Simulation summary

triclinic P2S16 [P1, triclinic]
functional: r²SCAN+D4
magnetization M: 0.00 Bohr magnetons per atom

tetragonal MgCuAs [P4/nmm, tetragonal]
functional: HSEsol
magnetization M: 0.00 Bohr magnetons per atom

monoclinic NaYFe2O6 [P21/m, monoclinic]
functional: r²SCAN+U
magnetization M: 0.80 Bohr magnetons per atom

rhombohedral NaScSe2 [R-3m, rhombohedral]
functional: HSE06 hybrid DFT
magnetization M: 0.00 Bohr magnetons per atom